Q: What does HISS give for an As vacancy near the interface of Al2O3 on In-terminated InAs(001) (2.0 Å into the InAs from interface 1, the upper cation-terminated (001) face of InAs against Al2O3, at a site bonded to 4 In) (remark: one site in one model; a nearby site is lower; a lower state of another sort isn't counted; includes a wider rearrangement of the stack; the defect moves or rebonds away from this site; not converged with the cell's size; the same calculation in HSE06 missed its lab check)?
A: The transition level above valence band of InAs (+3/+1) is 0.33 eV.